{"compound": "Sc2CrRu3", "space_group": "P63/mmc", "method": "r²SCAN", "quadrupole coupling size (Cr) [MHz]": 11.5, "highest NQR line (Cr) [MHz]": 5.75, "field gradient Vzz (Ru) [×10²¹ V/m²]": 2.69, "field gradient's asymmetry (Ru)": 0.29, "quadrupole coupling size (Ru) [MHz]": 29.9, "highest NQR line (Ru) [MHz]": 8.83}
{"compound": "Bi₂CoHf₆", "space_group": "No. 189", "method": "r²SCAN", "quadrupole coupling size (Bi) [MHz]": 48.5, "highest NQR line (Bi) [MHz]": 8.08}